Simulation summary

| Compound | Space group | Case | Method | Remark | Result | observed |
|---|---|---|---|---|---|---|
| rutile tin dioxide | P4_2/mnm | -1.5% biaxial strain in the (001) plane | MS2 | - | calculated smallest direct gap 1.538 eV | unstrained SnO2 (rutile, P42/mnm): band gap 3.7 eV |
| lanthanum scandium indium nitride (LaScInN3) | I4mm | - | optB88-vdW | doubtful: it includes the strain energy of another functional's geometry | formation enthalpy -1.08 eV/atom | - |
| antifluorite potassium selenide | - | - | DFT-PBEsol | doubtful | hole effective mass m_h* harmonically averaged over directions 2.829 m_0 | - |
| W-Ru-Rh-Al compound WRuRhAl | P4mm | - | PET-OMat-S (machine-learned potential) | - | elastic stiffness c44 147.1 GPa; Poisson's ratio (Hill) 0.283; polycrystalline longitudinal elastic wave velocity v_l 5.744 km s⁻¹; transverse acoustic velocity v_T in polycrystalline form 3.160 km s⁻¹; Debye temperature from elastic wave velocities 432.4 K | - |